Calculated properties

scandium chromite in R3c, #161 by HSE → calculated band-gap energy 4.63 eV
SmRbSe2 in R-3m, #166 by HSE (remark: 4f levels left out) → calculated band-gap energy 2.64 eV